Calculated properties

Compound  Symmetry  System  Functional  Result
TiMoTe₄  Pmn2₁  -  LDA (VWN)  density of states within about 0.4 eV of the Fermi level 0.573 states/eV per atom
ScB₃N₄  P6̄m2  in the AlB₃N₄ lattice  PBE+D2  density of states within about 0.2 eV of the Fermi level 0.166 states/eV per atom